Q: What does r²SCAN, calibrated give for Co4NiIr5 [P2/c] (element: Ir)?
A: The ¹⁹³Ir Mössbauer isomer shift δ is 0.57 mm/s.